Simulation summary

Task: estimate the r²SCAN+rVV10 result for AlN(10-10), with one OH on each top Al and one H on each top N, after adsorbing 4.3 HF per nm² (0.93 nm² cell) (remark: a rebuilt layer, which a real surface needn't reach; the starting surface has a lower form).
Answer: back bonds broken per computational cell 14

Q: What does RPBE at r²SCAN's lattice give for a N interstitial defect (N(i)) in bixbyite In2O3 (charge 0, C1 symmetry, local vibrational mode: the 3rd highest of 3, in a phonon gap) (remark: its lab check passed, but had no case like this)?
A: The harmonic vibrational frequency is 284 cm^-1.

Task: estimate the r²SCAN+rVV10 result for H on Te's site in α-GeTe (R3m).
Answer: closest hydrogen–germanium distance, charge state +1 1.61 angstrom, magnitude of the H displacement from its lattice site for defect charge +1 1.13 angstrom, closest hydrogen–germanium distance, charge state -1 1.74 angstrom and magnitude of the H displacement from its lattice site for defect charge -1 1.29 angstrom

Task: estimate the ωB97X-D3(BJ) result for gaseous CF3CH2OH⁺ (doublet, cation of: 2,2,2-trifluoroethanol).
Answer: net charge on the OH group from Hirshfeld population analysis 0.23 e, net charge on the CH2 group from Hirshfeld population analysis 0.36 e, q_Hirshfeld of the C atom not bonded to H 0.32 e, partial charge per F atom (Hirshfeld) 0.03 e, Hirshfeld spin population on the OH group 0.26 and Hirshfeld spin population on the CH2 group 0.24

Task: estimate the LDA result for Al,Ga-codoped m-Hf0.5Zr0.5O2 (P21/c), 3.12% Al and 3.12% Ga per cation site, compensating V_O on 1.56% of O sites (stress-free, one quasi-random Hf15Zr15AlGaO63 cell) (remark: not checked against measurements).
Answer: ΔE relative to the polar Pca2_1 phase -41.2 meV per formula unit

Q: What does LAK give for BaTaSe3 (P63/mmc) (r2SCAN structure) (remark: without dispersion, so weakly bound layers or chains may lie too far apart)?
A: The ballistic conductance per unit area across the (0001) plane is 0.207 ×10¹⁵ S/m², the ballistic conductance per unit area across the (10-10) plane is 0.0937 ×10¹⁵ S/m², the ballistic conductance per unit area across the (11-20) plane is 0.0966 ×10¹⁵ S/m² and the ballistic conductance per unit area across the (10-11) plane is 0.174 ×10¹⁵ S/m².

Q: What does r2SCAN give for C-doped InAs (F-43m, 6.6×10²⁰ cm⁻³, 3.7% of As sites substituted) (periodic array of neutral dopants, at the undoped r2SCAN+rVV10 lattice, no spin-orbit coupling) (remark: not checked against measurements)?
A: The Ω_cell × rms hole–dopant matrix element M_kk′ for k and k′ 0.60 Å⁻¹ apart at 0.28 eV from the band edge is 4 eV Å³.

Q: What does optB88-vdW//r²SCAN+rVV10 give for the reaction MoO2Cl2 → MoO2Cl* + Cl* at a full inhibitor layer of butanethiol (bound by BuSH + OH* → C4H9S* + H2O; 5.2 per nm²) on a-InGaZnO4 with an OH site density of 6.9 sites/nm² (1.16 nm² cell) (remark: not checked against measurements; one patch of a glass that a learned potential made; the slab has a lower form)?
A: The ΔE_r for forming the adsorbed products from the non-interacting reactants is 0.03 eV.

Q: What does HSE06 give for the complex formed by a substitutional Ga impurity at the Si site and a substitutional C impurity at the Si site (Ga(Si)–C(Si)) in quartz (SiO2) (P3221) (charge 0, spin 1/2, about C1 symmetry, nucleus: Si with 4 O at 1.60 to 1.66 Å, 1.66 Å from the atom with the most spin) (remark: the isotropic part lacks core polarization)?
A: The smallest-magnitude principal value of the ²⁹Si hyperfine tensor is 38.1 MHz, the ²⁹Si principal hyperfine coupling constant (intermediate in magnitude) is 40.5 MHz and the ²⁹Si A-tensor eigenvalue of greatest magnitude is 41.3 MHz.

Q: What does r²SCAN+rVV10 give for wurtzite-structure GaN containing 12.5 at.% zinc and 4.17 at.% tungsten relative to total cations (stress-free, one quasi-random Ga40Zn6W2N48 cell) (remark: not checked against measurements)?
A: The longitudinal acoustic velocity along c (open circuit) is 7.47 km/s.

Q: What does ωB97M-V/SMD//B3LYP-D4 give for the fifth transition state in the aqueous cleavage of the Si-O bond of SiF3-OSi(OH)3 (a cluster model of SiO2) by HO2⁻ (keeping its O-O bond) (3 further explicit waters, etchant at 1 mol/L, associative path; at this point: H transfer) (remark: the vibrations don't confirm a saddle)?
A: The Wiberg index of the scissile Si–O bond to the leaving group is 0.46, the IAO partial charge of the central Si is 1.92 e and the IAO partial charge of the leaving oxygen atom is -0.96 e.

Task: estimate the r²SCAN-D4//PBE0-D3(BJ) result for the gas-phase reaction Mo(NtBu)2(OtBu)2 → Mo(NtBu)2(OtBu) + OtBu (remark: not checked against measurements).
Answer: bond dissociation energy at 298 K (as an enthalpy) 391.4 kJ mol⁻¹